According to optB88-vdW//rev-vdW-DF2, NbAl₃(110) (space group I4/mmm) (outer planes as cut: AlNb/Al2/AlNb/Al2 at depths of 0.0/1.4/2.7/4.1 Å, axes: 3.8 × 3.8 × 8.6 Å) (remark: not checked against measurements) has a WF of 4.38 eV.
At the ωB97M-V/C-PCM//B3LYP-D4 level, HF-induced Si–C bond scission in Si(OSiH₃)₂(OH)–CH₃ (low-k OSG cluster model) in water (1 M etchant, 3 more waters treated explicitly, associative channel) (remark: this method missed its lab check) shows a ΔG‡ at 25 °C (maximum rise in G from the reactants or any prior minimum) of 175.9 kJ mol⁻¹ and a log10 of the reaction rate per bond in 1/s from the Eyring equation at 25 °C with 1 M etchant of -18.0.